Computed values

According to Hartree-Fock+SOC, tetragonal AgLiHgSiSe₄ (I4̄) has an average volume per atom of 27 Å^3/atom. According to PBEsol, Sc3Te2Se (P-3m1) (-4.5% uniaxial strain along [0001], other dimensions held) has a calculated band gap of 0.0 eV. According to MACE-MPA-0 (machine-learned potential), tetragonal HfZrTa₂Ge₂ (I4mm) (under uniaxial strain of +1% in the [110] direction, other dimensions fixed) (remark: without LO-TO splitting) has a highest Γ-point phonon frequency of 222 cm-1. According to r2SCAN, KTlO2 (P63/mmc) has a softest optical mode frequency at q = 0 (negative if unstable) of 40.16 cm-1, a mean high-frequency relative permittivity of 4.527 and a zero-frequency electronic refractive index (directional average) of 2.128. According to LDA, tetragonal LiBSiS₄ (I4̄) has an average volume per atom of 17 Å^3/atom. At the PBEsol level, rhombohedral Sc₂AsSe (R3̄m) (with the lattice vectors of Sc₂AsS) shows a density of electronic states g(E) within roughly 0.2 eV on either side of the Fermi level of 0.370 states/eV per atom, a mean Fermi velocity ⟨vF⟩ of 6.375 10⁵ m/s, a directionally averaged bare plasma frequency of 5.185 eV, a free-carrier plasma energy in the ab plane of 5.273 eV, an intraband plasma frequency ωp (E ∥ c) of 5.006 eV and a (ρλ)_avg over directions of 13.28 10⁻¹⁶ Ω m². According to HSE06, Lu2N (R-3m) (on the lattice of Sc2N) has a calculated band gap of 0.0 eV. At the PET-OMat-S (machine-learned potential) level, orthorhombic Ti₄Co₃Cu (Pmmm) (strained +1.5% in shear between [100] and [010]) shows a strain-induced change in total energy of 0.588 meV/atom and a shear stress of 0.927 GPa.